DFT results

Within r2SCAN meta-GGA, RaEuTa2O7 (space group Immm) is found to have an average atomic basin volume of radium from Bader analysis of 28.6 Å3, an average atomic basin volume of europium from Bader analysis of 16.2 Å3, an average atomic basin volume of tantalum from Bader analysis of 9.2 Å3 and an average atomic basin volume of oxygen from Bader analysis of 14.1 Å3.
Within r²SCAN+rVV10, C$_{38}$H$_8$F$_{20}$Mo$_2$N$_2$O$_8$ (space group No. 2) is found to have an average atomic basin volume of nitrogen from Bader analysis of 13.7 Å3, an average atomic basin volume of hydrogen from Bader analysis of 6.4 Å3, an average atomic basin volume of molybdenum from Bader analysis of 13.6 Å3, an average atomic basin volume of carbon from Bader analysis of 8.5 Å3, an average atomic basin volume of oxygen from Bader analysis of 15.2 Å3 and an average atomic basin volume of fluorine from Bader analysis of 15.2 Å3.
Within r²SCAN+rVV10, Ba$_3$NbP$_3$O (space group No. 62) is found to have an average atomic basin volume of barium from Bader analysis of 28.9 Å3, an average atomic basin volume of niobium from Bader analysis of 16.1 Å3, an average atomic basin volume of phosphorus from Bader analysis of 40.3 Å3 and an average atomic basin volume of oxygen from Bader analysis of 16.5 Å3.
Within r²SCAN+rVV10, Tl$_2$MnZr$_2$S$_6$ (space group No. 12) is found to have an average atomic basin volume of thallium from Bader analysis of 29.6 Å3, an average atomic basin volume of manganese from Bader analysis of 11.5 Å3, an average atomic basin volume of zirconium from Bader analysis of 12.4 Å3 and an average atomic basin volume of sulfur from Bader analysis of 27.9 Å3.
Within r2SCAN meta-GGA, TaNb$_{12}$Sb$_3$ (space group No. 47) is found to have an average atomic basin volume of tantalum from Bader analysis of 19.6 Å3, an average atomic basin volume of niobium from Bader analysis of 17.1 Å3 and an average atomic basin volume of antimony from Bader analysis of 23.5 Å3.
Within r2SCAN meta-GGA, Sr$_2$Rh$_2$Ir (space group No. 71) is found to have an average atomic basin volume of strontium from Bader analysis of 18.7 Å3, an average atomic basin volume of rhodium from Bader analysis of 23.4 Å3 and an average atomic basin volume of iridium from Bader analysis of 27.9 Å3.
Fe$_2$Co$_{13}$ (space group No. 2) was studied in r2SCAN meta-GGA, where its average atomic basin volume of iron from Bader analysis equals 10.7 Å3 and its average atomic basin volume of cobalt from Bader analysis equals 11.0 Å3.
Li$_5$Sn$_2$ (space group No. 166) was studied in r2SCAN meta-GGA, where its average atomic basin volume of lithium from Bader analysis equals 4.0 Å3 and its average atomic basin volume of tin from Bader analysis equals 53.1 Å3.
Within r2SCAN meta-GGA, Pd6SnTe (space group P4/mmm) is found to have an average atomic basin volume of palladium from Bader analysis of 16.1 Å3, an average atomic basin volume of tin from Bader analysis of 15.4 Å3 and an average atomic basin volume of tellurium from Bader analysis of 19.6 Å3.
Cu$_2$RhF$_6$ (space group No. 58) was studied in r²SCAN+U, where its average atomic basin volume of copper from Bader analysis equals 10.8 Å3, its average atomic basin volume of rhodium from Bader analysis equals 12.4 Å3 and its average atomic basin volume of fluorine from Bader analysis equals 13.5 Å3.
K2NiF4-type Ca$_2$SiO$_4$ was studied in r2SCAN meta-GGA, where its average atomic basin volume of calcium from Bader analysis equals 11.0 Å3, its average atomic basin volume of silicon from Bader analysis equals 2.5 Å3 and its average atomic basin volume of oxygen from Bader analysis equals 12.4 Å3.
Cu3Ga2(SeO3)6 (space group P21/c) was studied in r²SCAN+U, where its average atomic basin volume of copper from Bader analysis equals 10.4 Å3, its average atomic basin volume of gallium from Bader analysis equals 7.1 Å3, its average atomic basin volume of selenium from Bader analysis equals 14.8 Å3 and its average atomic basin volume of oxygen from Bader analysis equals 13.7 Å3.
Within r2SCAN meta-GGA, FeAs (space group P63/mmc) is found to have an average atomic basin volume of iron from Bader analysis of 10.9 Å3 and an average atomic basin volume of arsenic from Bader analysis of 19.2 Å3.
NbSBr (space group No. 216) was studied in r2SCAN meta-GGA, where its average atomic basin volume of niobium from Bader analysis equals 13.8 Å3, its average atomic basin volume of sulfur from Bader analysis equals 25.4 Å3 and its average atomic basin volume of bromine from Bader analysis equals 29.7 Å3.
Within r2SCAN meta-GGA, B2 TmAu is found to have an average atomic basin volume of thulium from Bader analysis of 15.4 Å3 and an average atomic basin volume of gold from Bader analysis of 28.2 Å3.
tetragonal TiH$_2$ was studied in r2SCAN meta-GGA, where its average atomic basin volume of titanium from Bader analysis equals 9.7 Å3 and its average atomic basin volume of hydrogen from Bader analysis equals 5.8 Å3.